Task: estimate the LAK on r2SCAN geometries result for niobium-doped α-Ga$_2$O$_3$ (R-3c), 3.12% Ga-site substitution, 1.3×10²¹ cm⁻³ (periodic charge-neutral doping, pristine r2SCAN lattice constants, SOC not included) (remark: not checked against measurements).
Answer: proportion of the CBM wavefunction residing on Nb 0.4 % and CB edge exchange splitting (minority spin minus majority spin) 0.020 eV